Calculated properties

Calculations on tetragonal HfRu2In2 [I4/mmm] with DFT-r2SCAN yield a shear modulus of 79 GPa and a Young's modulus of 202 GPa. With DFT-r2SCAN, we obtain for hexagonal PtReN2 [P-6m2] a bulk modulus of 331 GPa.